{"formula": "alpha-quartz SiO2", "sg": "P3221", "case": "Sn on Si's site next to Sn on Si's site, charge -1, spin 1/2, about C1 symmetry, nucleus: O with 1 Si at 1.59 Å and 1 Sn at 1.95 Å, 3.57 Å from the atom with the most spin", "xc": "DFT-HSE06", "remark": "a lower, rearranged state exists", "oxygen-17 hyperfine interaction tensor eigenvalue closest to zero [MHz]": -78.9, "¹⁷O A-tensor eigenvalue of intermediate magnitude [MHz]": -79.3, "oxygen-17 hyperfine interaction tensor eigenvalue farthest from zero [MHz]": -97.5, "core-polarization contribution to the ¹⁷O isotropic hyperfine coupling constant [MHz]": 3.33}
{"formula": "homogeneous gas-phase protolytic reaction between GeCl₄ and H₂O₂ producing GeCl₃OOH and HCl", "xc": "ωB97X-D3(BJ)", "ΔS_r(T = 298 K, P = 1 bar) [J/(mol K)]": 4.4, "zero-point energy correction to the reaction enthalpy [kJ/mol]": -9.7}